Simulation summary

Calculations on Cu3 Nb1 Se1 Te3 (R3m, no. 160) with r2SCAN+rVV10 yield an E_hull of 2 meV per atom, a cohesive energy per atom of 4.06 eV/atom, a density of 6.23 g/cm³ and a heat of formation with spin-orbit effects included of -0.383 eV/atom.
With hybrid DFT (HSE06), we obtain for Ac1 Cl1 F1 I1 (R3m, no. 160) a calculated band gap of 4.68 eV.
With r2SCAN+rVV10, we obtain for CaLa5Se6 (C2/m) a cell volume per atom of 27.7 A^3/atom.
Calculations on Gd2SiO4Te (Pbcm) with DFT (r2SCAN) yield a formation energy of -3.13 eV/atom.